Computed values

When Hf5Co4Zn (P4/mmm) is calculated with HSE06, the calculated band gap Eg is 0.0 eV. We ran HSE06 on FeNiGa6 (Pmn2_1, No. 31) and found that its calculated band gap Eg is 0.0 eV. When BaTiF6 (R-3m, No. 166) is calculated with vdW-DF3-opt2, the calculated band gap Eg is 4.6 eV. We ran HSE06 on the (11-20) surface plane of CaTiSb2 (R3m, No. 160) (6.0-Å-thick slab) and found that its calculated band gap Eg is 0.5 eV. We ran HSE12s on SrZnIn2Sn (I4mm, No. 107) and found that its calculated band gap Eg is 0.0 eV. We ran HSE06 on the (010) surface plane of InAlBP3 (Imm2, No. 44) (3.7-Å-thick slab) and found that its calculated band gap Eg is 1.7 eV. We ran HSE12 on Fe2Pt2PdNi (Cm, No. 8) and found that its calculated band gap Eg is 0.0 eV. When a (10-10) film of TaCrGe (approximately 12 Å thick, indexed in the unit cell of the ordered structure) is calculated with HSE06, the calculated band gap Eg is 0.0 eV.